tungsten disilicide (WSi2) (I4/mmm, No. 139), migration of the Si vacancy, self-diffusion | RPBE on r2SCAN geometries (remark: not checked against measurements; activation energies built on it missed their lab check) | Em in the (001) plane: 0.62 eV | upper-bound activation energy for migration in three dimensions: 1.15 eV
zirconium nitride (ZrN) (Fm-3m, No. 225), interstitial Ta diffusion | RPBE on r2SCAN geometries (remark: not checked against measurements) | migration barrier in all three dimensions: 1.17 eV | E_sol of Ta at the highest saddle point (μ_Ta = E_bulk): 11.49 eV
diffusion of the interstitial C in bulk θ-CuAl2 | PBEsol (remark: not checked against measurements) | Em: 0.72 eV
scandium trialuminide (Al3Sc) (Pm-3m, No. 221), W diffusion by exchange with a vacancy, on Al's site, paired with a vacancy of Al | PBEsol on r2SCAN geometries (remark: not checked against measurements; activation energies built on it missed their lab check) | migration barrier in all three dimensions: 2.18 eV | highest saddle-point energy for solute jumps, relative to the most stable solute–vacancy pair: 2.18 eV
c-silicon, interstitial Cu diffusion, path: the lowest for long-range travel, charge +1 | HSE06 | migration energy: 0.15 eV
Ti2CN (I41/amd, No. 141), vacancy-mediated Ag diffusion on the Ti sublattice, an ordered alloy | RPBE on r2SCAN geometries (remark: not checked against measurements; activation energies built on it missed their lab check) | Em in the (001) plane: 4.56 eV | upper-bound activation energy for migration in three dimensions: 4.79 eV | highest saddle-point energy for solute jumps, relative to the most stable solute–vacancy pair: 3.22 eV
ruthenium (Ru) (P63/mmc, No. 194), migration of the Ru vacancy, self-diffusion | r2SCAN (remark: not checked against measurements) | migration barrier in all three dimensions: 2.34 eV
titanium diboride (TiB2) (P6/mmm, No. 191), Al diffusion by exchange with a vacancy, on Ti's site, paired with a vacancy of Ti | PBEsol on r2SCAN geometries (remark: not checked against measurements; activation energies built on it missed their lab check) | Em in the (001) plane: 5.79 eV | upper-bound activation energy for migration in three dimensions: 8.88 eV | highest saddle-point energy for solute jumps, relative to the most stable solute–vacancy pair: 2.05 eV